First-principles data

formula; space group; case; experiment; theory; remark; result
tantalum tungsten molybdenum phosphide (TaWMoP3); #146; Hf substitutional on W, 1 in every 4 substituted; -; rMS-RPBEl; -; near-Fermi-level density of states (DOS, window half-width ≈ 0.4 eV) 0.411 states/eV per atom
Mg4Pt2Ag; R-3m; neutral H interstitial, 28-atom cell, from the pure elements; -; PET-MAD-S 1.6 (machine-learned potential); -; formation energy 0.09 eV
Zr3CoGe2; Pnma; (100) surface, 10.6 Å film; -; HSEsol; -; work function 4.10 eV
Ba-Cu-Bi compound BaCuBi; #187; (11-20) face, 6.9 Å thick film; -; PBEsol; -; specific surface energy 0.70 J/m2
iridium boride (IrB2); #59; (100) face, 7.8 Å thick film; -; HSE12s; -; calculated band-gap energy 0.00 eV
titanium platinum sulfide (TiPt3S8); #164; neutral missing S atom (site 2 of 4), supercell size: 48 atoms; -; HSE06+D3(BJ); -; "calculated largest spacing between adjacent energy levels near the Fermi level 0.331 eV; calculated HOMO-LUMO gap 0.331 eV"
Cu2CdSiSSe3; #8; -; -; PBEsol; -; electron band mass 0.09 m0
Sc-Zn-Ga compound Sc3Zn2Ga; #164; (11-20) face, 7.0 Å thick film; -; BEEF-vdW; -; near-Fermi-level density of states (DOS, window half-width ≈ 0.2 eV) 0.937 states/eV per atom
titanium molybdenum nitride (TiMoN); #109; (110) face, 7.4 Å thick film; -; PBEsol; -; specific surface energy 2.98 J/m2
beryllium cadmium mercury sulfide (BeCd2Hg2S5); #1; -; -; HSE06; -; mean Hg–neighbor distance (4 nearest neighbors) 2.563 angstrom
Mo4SSe6Te; Pm; neutral Mo vacancy (site 4 of 4), 24-atom cell, from the pure elements; -; PET-OMAD-S+D3(BJ) (machine-learned potential); doubtful: the cell, or its vacuum, may be too small for this result; formation energy 4.89 eV
Lu-Tl compound Lu5Tl3; #193; neutral Tl-on-Lu antisite (8-fold site), 32-atom supercell, Tl-rich conditions; -; r²SCAN; -; formation energy 0.69 eV
MoP2; Cmc21; Ru substituting for Mo, 1 in 12; -; LDA; doubtful: it includes the strain energy of another functional's geometry; energy of substitution 0.85 eV
Cd2SnO4; C2/m; (100) surface, 10.0 Å film; -; PBEsol; -; specific surface energy 0.58 J/m2
Pd-Ag compound PdAg2; #62; neutral missing Ag atom (site 2 of 2), supercell size: 36 atoms; -; HSE06; -; near-Fermi-level density of states (DOS, window half-width ≈ 0.4 eV) 0.259 states/eV per atom
cesium sodium platinum arsenide (CsNaPtAs2); #63; (100) face, 6.8 Å thick film; -; HSE06; -; calculated band-gap energy 1.20 eV
Ba-Mg-Au compound BaMgAu2; #166; -; -; BEEF-vdW; -; "near-Fermi-level density of states (DOS, window half-width ≈ 0.2 eV) 0.490 states/eV per atom; Fermi-surface average of vF 6.201 10⁵ m/s"
vanadium iridium cobalt germanide (V2IrCoGe2); #6; Pd substitutional on Ir (site 3 of 4), 1 in every 8 substituted; -; r²SCAN; -; "a 6.929 angstrom; b-axis lattice constant 3.975 angstrom; lattice parameter c 13.23 angstrom; average bond length at the dopant site (8 nearest neighbors) 2.510 angstrom; atomic volume change ΔΩ/Ω0 -0.006 %"
In2Al2PAs3; #156; (11-20) face, 10.3 Å thick film; -; MS-B86bl; doubtful: it includes the strain energy of another functional's geometry; specific surface energy 0.42 J/m2
Nb-Pd-In-Ga compound Nb2Pd4InGa; #47; Zn substitutional on Pd, 1 in every 16 substituted; -; AM05; -; near-Fermi-level density of states (DOS, window half-width ≈ 0.4 eV) 0.655 states/eV per atom
cotunnite PbCl2; -; (001) face, 10.0 Å thick film; bulk PbCl2 (orthorhombic, Pnma): band gap 4.88 eV (298 K); GW (G0W0@r2SCAN); -; calculated min. direct gap 4.822 eV
Ba-Pd-Sn compound Ba5Pd2Sn; #69; neutral missing Pd atom (site 2 of 2), supercell size: 32 atoms; -; MS1; doubtful: the moment doesn't fit the electron count, so bands are partly filled on this k-mesh; "total spin magnetic moment of the cell 1.497 μ_B; maximum site-projected spin moment 0.028 μ_B"
yttrium cobalt tin germanide (YCo4Sn2Ge4); #121; (001) face, 12.5 Å thick film; -; r²SCAN; -; "mean nearest-neighbor separation 2.385 angstrom; film thickness measured between the outermost atomic centers 11.95 angstrom; shortest interatomic contact 2.250 angstrom"
Sr2GeNAs; P21/m; (010) surface, 7.9 Å film; -; HSE06; -; IP 3.09 eV